Computed values

crystal; system; method; remark; result
Ti(NH2)Cl4(ads) → TiCl4(ads) + NH2(ads) on mixed-terminated (N/Ti) TiN(100); -; harmonic transition-state theory on optB88-vdW//rev-vdW-DF2; the same calculation in rev-vdW-DF2 missed its lab check on barriers; "log10 of the forward rate constant in s⁻¹ at 200 °C 1.2; log10 of the forward rate constant in s⁻¹ at 300 °C 3.2; log10 of the forward rate constant in s⁻¹ at 400 °C 4.7; log₁₀(k_−1/s⁻¹), reverse step, per site with θ = 1 for each reacting adsorbate, T = 300 °C 2.2"
amorphous InGaZnO4 with an amorphous Al2O3 overlayer; "Al atom (bonded to 3 O at 1.72 to 1.77 Å and 1 N at 1.87 Å; bonded to the added N; 0.5 Å into the amorphous Al2O3 from the interface) at an O vacancy with added N (charge +1; 0.1 Å into the amorphous InGaZnO4 from the interface) in a stack"; HSE06 ΔSCF; "atoms' shifts narrowly missed their lab check; one small model of the interface; includes a wider rearrangement of the stack; the frozen core made Al's shifts 12% off in test molecules"; Al 2p core-level shift with respect to the mean binding energy in the interior of a-Al2O3 without the defect 0.42 eV
gaseous AsMe2(NHMe); name: dimethyl(methylamino)arsine; ωB97M-V//ωB97X-D3(BJ); -; energy of the optimised cation relative to the vertically ionised molecule -1.01 eV
dissociation step SiCl3OH(a) → SiCl3(a) + OH(a) on the Si-terminated (10-11) slab of hexagonal MoSi2; -; rev-vdW-DF2; this method missed its lab check; "barrier height from the adsorbed reactant to the transition state 0.65 eV; TS energy vs. gas-phase reactant 0.10 eV"
amorphous In-Ga-Zn-O (In:Ga:Zn = 2:1:1); "In atom (bonded to 5 O and 1 H; to 6 O without the defect; 2.24 Å from the defect) at an O vacancy holding two H (charge +2; as one H on metal and a hydroxyl; the missing O was bonded to 2 In and 2 Zn; nearest metals Zn at 1.9 Å, In at 2.2 Å, In at 2.2 Å, Zn at 2.6 Å and Zn at 3.5 Å)"; HSE06 on r2SCAN geometries; "such values missed their lab check, which had only other elements; a learned potential made the glass; the sign means little, as η is near 1"; ¹¹⁵In NMR quadrupolar coupling parameter C_Q 147 MHz
oxygen vacancy near the a-HfO2/a-InGa3Zn2O8 interface; 2.6 Å into the amorphous InGa3Zn2O8 from interface 2, at a site bonded to 1 Ga + 1 In + 1 Zn; HSE06 hybrid DFT; "one site in one model; not converged with the cell's size; a lower structure may be missing; this method missed its lab check"; effective correlation energy U (negative for negative-U behavior), charge state +1 -1.21 eV
the aqueous cleavage of the Si-Ge bond of SiF3-GeH3 (a cluster model of SiGe) by F⁻; 3 further explicit waters, etchant at 1 mol/L, associative path; PBE0-D3(BJ)/SMD//B3LYP-D4; this method missed its lab check; "Gibbs free energy of the reactant complex relative to the separated reactants at 25 °C 37.8 kJ/mol; Gibbs free energy at 25 °C of adduct intermediate Int1 referenced to the infinitely separated reactants -17.6 kJ/mol; Gibbs free energy change ΔG on going from the separated reactants to the second TS (Si–O bond formation) at 25 °C 6.8 kJ/mol; G_rel of intermediate 2 (adduct, 25 °C, reference: reactants at infinite separation) -3.8 kJ/mol; Gibbs free energy of TS3 (Si-Ge bond cleavage) relative to the separated reactants at 25 °C 38.2 kJ/mol; Gibbs free energy change ΔG from the free reactants to the 3rd intermediate (bond broken, central atom bearing a new group) at 25 °C 8.2 kJ/mol"
Si–O bond cleavage in Si(OH)3-OSi(OH)3 (a cluster model of SiO2) by HF2⁻ in aqueous solution; 1 further explicit water, etchant at 1 mol/L, associative path; ωB97M-V/SMD//B3LYP-D4; "this method missed its lab check; with so few waters the separated reactants lie too high, so the etchant seems too reactive"; "electronic energy of the reactant complex relative to the isolated reactants -79.6 kJ/mol; electronic energy of TS1 (Si–F bond formation) relative to the isolated reactants -43.6 kJ/mol; electronic energy of INT (adduct) relative to infinitely separated reactants -63.2 kJ/mol; E_elec(TS2, Si–O breaking and H transfer) − E_elec(separated reactants) -44.3 kJ/mol; electronic energy of the product complex relative to the isolated reactants -77.1 kJ/mol"
C-type Dy2O3; C-for-O substitution, with chemical potentials relative to the elements of 0 eV for C and 0 eV for O; r2SCAN with HSE06 band edges; "the guest's 4f shell is frozen; not checked against measurements"; formation energy with the Fermi level at midgap 8.75 eV
an isolated pair of neutral Ca and Ta atoms; lowest electronic state found, head-on collision, by centre-of-mass energy; scalar-relativistic LDA; not checked against measurements; "r_min at 300 eV 0.836 Å; r_min at 1000 eV 0.607 Å; r_min at 3000 eV 0.4326 Å"
the gas-phase reaction In(NEt2)3 → In(NEt2)2 + NEt2; -; PBE0-D3(BJ); not checked against measurements; "BDE_298 211.5 kJ/mol; ΔS(298 K, 1 bar) for the reaction 212 J/(mol K)"
V_O with 2 added F near the a-HfO2/a-InGaZn4O7 interface; 6.7 Å into the amorphous InGaZn4O7 from interface 1; HSE06 hybrid DFT; "one site in one model; a lower structure may be missing; a nearby site is lower; a lower state of another sort isn't counted; not checked against measurements"; "binding energy relative to 2 separated F interstitials 6.1 Å deep in amorphous InGaZn4O7 (positive for binding), with the Fermi level at the a-InGaZn4O7 VBM 1.16 eV; E_b (positive = bound) vs. 2 isolated interstitial F atoms 6.1 Å into a-InGaZn4O7, E_F at midgap of a-InGaZn4O7 1.16 eV; dissociation energy into 2 separate interstitial F atoms 6.1 Å into amorphous InGaZn4O7 (positive if bound), Fermi level at the conduction band minimum of amorphous InGaZn4O7 1.16 eV"
wet-etch step in which aqueous HF2⁻ cleaves SiHF2-H at the Si-H bond; 3 further explicit waters, etchant at 1 mol/L, associative path; DLPNO-CCSD(T)/CBS//B3LYP-D4 plus ωB97M-V/SMD solvation; "this method missed its lab check; no saddle was found, so a constrained structure stands in for it; in ωB97M-V/SMD it lies below a neighboring minimum, so is no barrier from that side"; first transition-state free energy referenced to the reactants at infinite separation (silicon–fluorine bond formation, 25 °C) 27.2 kJ/mol
vacuum-separated ZrO2 (100) slab containing 6 cation planes and constructed from the nonpolar orthorhombic structure (space group Pbcn); indexed on a 5.0 × 5.6 × 5.2 Å cell, with 1 H2O taken up on each face per 29 Å² cell; r2SCAN on r2SCAN+rVV10 geometries; "not checked against measurements; the Pbcn crystal isn't quite a minimum"; relative energy (references: bulk monoclinic P21/c and free H2O, 0 K) 381.1 meV per cation
the gas-phase dissociative ionization e⁻ + AsCl2(NHtBu) → AsCl2 + NHtBu⁺ (rearranged) + 2 e⁻; -; ωB97M-V//ωB97X-D3(BJ); not checked against measurements; thermodynamic threshold (T = 0 K) 7.73 eV
H-covered Si(001)-2×1; band of the antisymmetric B-H stretch of BH2 bonded to two Ge (one mode per cell) at the reacting site after the step BH3(g) + H* → BH2* + H2(g) (at a surface Ge atom next to Ge), 2.4 nm² cell; r2SCAN+rVV10; the product may have lower forms; "average bond length for the stretching mode 1.200 Å; interatomic force constant along the bond axis, from the Cartesian Hessian 20.9 eV/Å²"